- Mg4NiO5 (R-3m): r2SCAN+U shear modulus 129 GPa, Young's modulus 312 GPa
- CoNi2 (Immm): r2SCAN meta-GGA shear modulus 102 GPa, Young's modulus 266 GPa
- Cs2MgSn (P63/mmc): r2SCAN+rVV10 shear modulus 9 GPa, Young's modulus 20 GPa
- RuSb2S (P21/c): r2SCAN meta-GGA shear modulus 58 GPa, Young's modulus 142 GPa
- LuHf3Be4Ge3Si (P-6m2): r2SCAN meta-GGA shear modulus 111 GPa, Young's modulus 260 GPa
- HfWCo2Si2 (P-4m2): r2SCAN meta-GGA shear modulus 116 GPa, Young's modulus 292 GPa
- Sr3Nb4O8Te (C2/m): DFT (PBEsol) shear modulus 56 GPa, Young's modulus 145 GPa
- Tl2TiO3 (Pnma): r2SCAN+U shear modulus 15 GPa, Young's modulus 38 GPa
- KMg4(PO4)3 (Pnnm): r2SCAN meta-GGA shear modulus 47 GPa, Young's modulus 120 GPa
- LiNi7O8 (P-1): r2SCAN meta-GGA shear modulus 98 GPa, Young's modulus 252 GPa
- MgFe2F6 (Pnnm): r2SCAN+U shear modulus 21 GPa, Young's modulus 51 GPa
- Sr2NiO3 (Immm): r2SCAN+U shear modulus 70 GPa, Young's modulus 175 GPa